Simulation summary

[r2SCAN] zinc-blende gallium(III) arsenide, Cu interstitial defect, net charge +1 e (remark: such values missed their lab check; one k-point can split like atoms by about 0.3 eV): initial-state As 3d binding-energy shift from the perfect crystal (mean over 4 atoms 2.5 Å from the defect's centre) = 0.38 eV, initial-state As 3d binding-energy shift from the perfect crystal (mean over 5 atoms 4.7 Å from the defect's centre) = 0.21 eV